r²SCAN gives Ag1 Cl6 Mn1 Sc1 (No. 149) (constrained to the KScMnCl6 lattice) a frequency of the lowest Γ-point optical mode (negative values denote imaginary frequencies) of -45.92 cm⁻¹. r²SCAN predicts that Al3 As5 B1 Ga1 (No. 160) (+1.5% (0001) biaxial strain) has a frequency of the lowest Γ-point optical mode (negative values denote imaginary frequencies) of 51.20 cm⁻¹. GGA-PBEsol predicts that MgCd3SeTe3 (Pmm2) (-2% uniaxial strain along [010]) has a frequency of the lowest Γ-point optical mode (negative values denote imaginary frequencies) of 30.77 cm⁻¹. r²SCAN+D3(BJ) predicts that Mo3 S3 Se2 Te1 (No. 156) (uniaxially strained by +1.6% along [1-100], zero transverse strain) has a frequency of the lowest Γ-point optical mode (negative values denote imaginary frequencies) of 20.75 cm⁻¹. r²SCAN+D3(BJ) predicts that Ge3S3SeTe2 (P31m) (on the lattice of Hf3S3SeTe2) has a frequency of the lowest Γ-point optical mode (negative values denote imaginary frequencies) of 18.65 cm⁻¹. GGA-PBEsol predicts that Mn1 O6 Sn1 Sr2 (No. 87) has a frequency of the lowest Γ-point optical mode (negative values denote imaginary frequencies) of 23.29 cm⁻¹. HSE gives FeP (I41md) (remark: doubtful) a frequency of the lowest Γ-point optical mode (negative values denote imaginary frequencies) of 144.8 cm⁻¹. PET-MAD-S 1.6 (machine-learned potential) predicts that Cu3 Ge1 La4 (No. 25) (+0.8% (001) biaxial strain) has a frequency of the lowest Γ-point optical mode (negative values denote imaginary frequencies) of 41.79 cm⁻¹. r²SCAN predicts that Mg2CdN2 (C2/m) (on the lattice of Mg2ZnN2) has a frequency of the lowest Γ-point optical mode (negative values denote imaginary frequencies) of 56.36 cm⁻¹. GGA-PBEsol gives Ag3 Cd2 (No. 71) (-1.5% uniaxial deformation along [001]) a frequency of the lowest Γ-point optical mode (negative values denote imaginary frequencies) of 52.31 cm⁻¹. PET-OMat-S (machine-learned potential) predicts that B1 Bi5 Ga3 In1 (No. 160) has a frequency of the lowest Γ-point optical mode (negative values denote imaginary frequencies) of 19.43 cm⁻¹. r²SCAN predicts that In4GaAs2Sb3 (R3m) has a frequency of the lowest Γ-point optical mode (negative values denote imaginary frequencies) of 27.63 cm⁻¹, a κl,avg (300 K) of 11.11 W/m-K, a κ_lat ⊥ c at room temperature of 12.01 W/m-K and an orientation-averaged phonon thermal conductivity at room temperature for isotopically pure material of 11.17 W/m-K.